Computed values

When V6GaSi (Pm-3, #200) (biaxial ε∥ = -1.5%, (001) plane) is calculated with MACE-MPA-0 (machine-learned potential), the volume per atom is 12.9 Å^3/atom.